Simulation summary

formula  system  functional  remark  result
N2H4(a) → NH2NH(a) + H(a) on the Ir(211) surface with a preadsorbed fluorine density of 12.8 atoms/nm²  lateral cell area: 1.09 nm²  harmonic transition-state theory on RPBE//rev-vdW-DF2  -  log10 of the backward rate constant in s⁻¹ (300 °C, per site at unit coverages) 3.9
reaction Al(N(CH3)2)(EtCp)* → Al(EtCp)* + N(CH3)2* on Al/Ru-terminated RuAl(110)  -  harmonic transition-state theory on optB88-vdW//rev-vdW-DF2  the same calculation in rev-vdW-DF2 missed its lab check on barriers  log10 of the backward rate constant in s⁻¹ (300 °C, per site at unit coverages) 7.8
reaction Al(EtCp)I2* → AlI2* + (EtCp)* on Al-terminated Ni2Al3(10-11)  -  harmonic transition-state theory on RPBE//rev-vdW-DF2  -  log10 of the backward rate constant in s⁻¹ (300 °C, per site at unit coverages) 2.4; log10 of the reaction probability per collision from the gas (300 °C) -0.8
surface reaction SiBr3N(CH3)2(a) → N(CH3)2(a) + SiBr3(a) on ZrSi2(021) terminated by Si (cell with c < a < b)  -  harmonic transition-state theory on RPBE//rev-vdW-DF2  only an estimate, as no saddle converged  log10 of the backward rate constant in s⁻¹ (300 °C, per site at unit coverages) -8.6; log10 of the reaction probability per collision from the gas (300 °C) -22.7
reaction Pt(CH3)2(CO)2* + H* → Pt(CH3)(CO)2* + CH4* on the Pt(111) surface  -  harmonic transition-state theory on r2SCAN+rVV10//rev-vdW-DF2  the same calculation in rev-vdW-DF2 missed its lab check on barriers; a ligand is bound by another atom than usual  log10 of the backward rate constant in s⁻¹ (300 °C, per site at unit coverages) 2.9
reaction MoCp2Cl2* + O* → Mo(cyclo[CCHCHCHCH])CpCl2* + OH* on Mo(110)  -  harmonic transition-state theory on rev-vdW-DF2  this method missed its lab check on barriers; an adsorbate's ring lies on the surface, and has nearly left its metal; the path may rise further; the barrier may be far too high, as the path may not begin at the reactant's lowest pose; only an estimate, as no saddle converged; further bonds break past the saddle  log10 of the backward rate constant in s⁻¹ (300 °C, per site at unit coverages) -18.3
cyclo[CH(SiI3)CHCHCHCH]* → (Cp)* + SiI3* on the Ni/Si-terminated NiSi(010) surface (axes b < a < c)  -  harmonic transition-state theory on rev-vdW-DF2  this method missed its lab check on barriers; an adsorbate has partly split  log10 of the backward rate constant in s⁻¹ (300 °C, per site at unit coverages) -5.6
the reaction Ru(cymene)(chd)* + O* → Ru(cyclo[CH2CHCHCHCHCH])(cymene)* + OH* on Ru(0001)  chd: 1,3-cyclohexadiene, cymene: p-cymene  harmonic transition-state theory on rev-vdW-DF2  this method missed its lab check on barriers; an adsorbate's ring lies on the surface, and has nearly left its metal  log10 of the backward rate constant in s⁻¹ (300 °C, per site at unit coverages) -19.9
decomposition of adsorbed SiH(CH3)3 to adsorbed SiH(CH3)2 and adsorbed CH3 on the Cu(111) surface  -  harmonic transition-state theory on RPBE//rev-vdW-DF2  a lower path, on which other bonds change too, may exist; only an estimate, as no saddle converged  log10 of the backward rate constant in s⁻¹ (300 °C, per site at unit coverages) 5.9; log10 of the reaction probability per collision from the gas (300 °C) -20.4
surface reaction SiH3Cl* → SiH3* + Cl* on CoSi (100), Co/Si-terminated, carrying 8.5 Cl per nm² beforehand  lateral cell area: 1.17 nm²  harmonic transition-state theory on RPBE//rev-vdW-DF2  the surface itself rearranges; the layer rearranges into a higher form than its reference, and a lower one may exist; the saddle has no imaginary mode on a rigid slab  log10 of the backward rate constant in s⁻¹ (300 °C, per site at unit coverages) -5.3
CH2CHCH2* → CH2CCH2* + H* step on Ni-terminated δ-Ni2Si(100), indexed with b < a < c, at an Cl precoverage of 1.9 nm⁻²  lateral cell area: 1.05 nm²  harmonic transition-state theory on rev-vdW-DF2  this method missed its lab check on clean surfaces' barriers; the layer rearranges into a higher form than its reference, and a lower one may exist  log10 of the backward rate constant in s⁻¹ (300 °C, per site at unit coverages) 10.8
the reaction HfCp2(NH)* → HfCp(NH)* + (Cp)* on Hf/N-terminated HfN(100)  -  harmonic transition-state theory on r2SCAN+rVV10//rev-vdW-DF2  the same calculation in rev-vdW-DF2 missed its lab check on barriers  log10 of the backward rate constant in s⁻¹ (300 °C, per site at unit coverages) 7.6